Computed values

tristrontium dibismuthide in #167 by DFT (PBEsol) -> direction-averaged hole mass m_h (harmonic mean) 0.220 m_0, Voigt–Reuss–Hill shear modulus 7.75 GPa, Hill Young's modulus E_H 20.98 GPa, elastic tensor component C11 40.21 GPa, elastic tensor component C12 23.72 GPa, elastic tensor component C13 19.05 GPa
CdAt₂ in #166 by TASK -> direction-averaged hole mass m_h (harmonic mean) 0.718 m_0
RbKAg2Te2 in P-3m1 by DFT (PBEsol) -> direction-averaged hole mass m_h (harmonic mean) 0.112 m_0, Voigt–Reuss–Hill shear modulus 15.82 GPa, Hill Young's modulus E_H 39.72 GPa, elastic tensor component C11 77.01 GPa, elastic tensor component C12 34.74 GPa
WSe₃O₁₂ in #148 by mBJ -> direction-averaged hole mass m_h (harmonic mean) 2.762 m_0
Li₄YLu₃Pt₄Ge₄ in #215 by MGGAC -> direction-averaged hole mass m_h (harmonic mean) 0.199 m_0
WSTe in Imm2 by r2SCAN+D3(BJ) -> direction-averaged hole mass m_h (harmonic mean) 1.121 m_0
MgI2 in P3m1, sheet, 1 layer by r2SCAN+D3(BJ) -> direction-averaged hole mass m_h (harmonic mean) 0.620 m_0
Fr₄Na₃LiTe₄ in #121 by DFT (PBEsol) -> direction-averaged hole mass m_h (harmonic mean) 0.790 m_0, FrNaTe–FrLiTe mixing energy (P4/nmm endmembers as reference) 7.963 meV per atom
LaCuO3 in P21/c by r2SCAN meta-GGA -> direction-averaged hole mass m_h (harmonic mean) 2.743 m_0
Cs₂KMoBr₃Cl₃ in #42 by DFT (PBEsol) (remark: doubtful) -> direction-averaged hole mass m_h (harmonic mean) 2.769 m_0
Y2S2Se in Immm by r2SCAN meta-GGA -> direction-averaged hole mass m_h (harmonic mean) 0.703 m_0
In₃AlPAs₃ in #25 by r2SCAN meta-GGA -> direction-averaged hole mass m_h (harmonic mean) 0.134 m_0
silver chromium thiophosphate in #13 by HSE03 (remark: not the ground state; doubtful) -> direction-averaged hole mass m_h (harmonic mean) 1.694 m_0
WZ aluminum arsenide by DFT (PBEsol) -> direction-averaged hole mass m_h (harmonic mean) 0.292 m_0, Voigt–Reuss–Hill shear modulus 38.12 GPa, Hill Young's modulus E_H 97.26 GPa, elastic tensor component C11 128.4 GPa, elastic tensor component C12 50.45 GPa, elastic tensor component C13 36.40 GPa; vs experiment: AlAs (F-43m): shear modulus 44 GPa, Young's modulus 116 GPa
Ag2In2Te3Se in C2 by r2SCAN meta-GGA -> direction-averaged hole mass m_h (harmonic mean) 0.150 m_0, Voigt–Reuss–Hill shear modulus 14.19 GPa, Hill Young's modulus E_H 38.40 GPa, AgInTe₂–AgInSe₂ mixing energy (I-42d endmembers as reference) 6.416 meV per atom, Hill-averaged Poisson ratio 0.353, speed of sound (longitudinal, polycrystalline) 3.285 km s⁻¹
Ba3Sr2Nb4O15 in P3m1 by r2SCAN meta-GGA -> direction-averaged hole mass m_h (harmonic mean) 1.549 m_0